Task: estimate the HSE06 hybrid DFT result for Mn at the Al position in alpha-alumina in R-3c (charge +1, spin 3/2, about C3 symmetry, nucleus: Al with 6 O at 1.84 to 1.99 Å, 2.82 Å from the atom with the most spin, mean of 3 alike) (remark: the isotropic part lacks core polarization).
Answer: ²⁷Al isotropic hyperfine coupling constant 4.33 MHz and b(²⁷Al) = (A∥ − A_iso)/2 1.05 MHz

Q: What does DD-PBE0 on HSE06 geometries give for a defect pair of Si at the Al position and a vacancy on the N sublattice in wurtzite aluminum nitride in P6_3mc (charge -3, spin 1/2, about Cs symmetry, nucleus: Al with 4 N at 1.81 to 1.93 Å, 3.24 Å from the atom with the most spin, mean of 2 alike) (remark: the isotropic part lacks core polarization)?
A: The ²⁷Al isotropic hyperfine coupling constant is -4.61 MHz and the b(²⁷Al) = (A∥ − A_iso)/2 is 0.24 MHz.

Task: estimate the r2SCAN on HSE06 geometries result for a defect pair of Al at the Hf position and N at the O position in ordered Hf0.5Zr0.5O2 in Pc (polar orthorhombic phase, Hf and Zr in alternate (001) planes, charge +3, spin 1/2, on the O site with 2 Hf and 1 Zr at a mean 2.11 Å, about C1 symmetry, nucleus: Al with 4 O at 1.79 to 1.89 Å, 1 N at 1.94 Å, 1 Hf at 2.91 Å and 1 Zr at 2.93 Å, part of the defect, 1.94 Å from the atom with the most spin) (remark: the isotropic part lacks core polarization).
Answer: ²⁷Al isotropic hyperfine coupling constant 31.0 MHz and b(²⁷Al) = (A∥ − A_iso)/2 4.90 MHz